orthorhombic O1 Si1 Yb3 (001) in Pnma, no. 62 was studied in r2SCAN+rVV10, where its electron work function equals 2.6 eV. NbC on GaN with an interlayer of 12 aluminum nitride planes followed by two gallium nitride planes (strain −2.4%, indium in plane no. 3 of the channel) was studied in PBE (remark: planes in order from the GaN), where its sheet carrier concentration equals 20.7 10¹²/cm², its ⟨ΦB⟩ equals 2.17 eV, its minimum nitride-plane buckling equals 0.61 Å, its 2DEG depth equals 5.98 Å and its sub-band separation equals 1.17 eV.